DFT results

single N atom inserted into amorphous Al60Ti40, average over simulation cells, lowest-energy site half occupied, in equilibrium with N2 treated as an ideal gas / RPBE on rescaled r2SCAN geometries (remark: not checked against measurements; a learned potential made the glass) / log10 gas pressure (bar, 25 °C) -69.7 / log10 gas pressure (bar, 100 °C) -53.9 / log10 gas pressure (bar, 400 °C) -26.0
single O atom inserted into amorphous Ti42Si8N50, averaged over cells, most stable site half occupied in equilibrium with ideal triplet O2 gas / RPBE on rescaled r2SCAN geometries (remark: not checked against measurements; the glass itself settled at a site, which makes this unsure; a most stable site has a host atom moved to another place, and a lower one may have been missed; a learned potential made the glass) / log10 gas pressure (bar, 25 °C) -136.7 / log10 gas pressure (bar, 100 °C) -107.3 / log10 gas pressure (bar, 400 °C) -55.3
an extra S atom in amorphous Ta4N5, mean over cells, most stable site half filled in equilibrium with ideal triplet S2 gas / RPBE on rescaled r2SCAN geometries (remark: not checked against measurements; a most stable site has a host atom moved to another place, and a lower one may have been missed; a site's energy may be too low, if the glass itself settled; a learned potential made the glass) / log10 gas pressure (bar, 25 °C) -35.8 / log10 gas pressure (bar, 100 °C) -26.5 / log10 gas pressure (bar, 400 °C) -10.3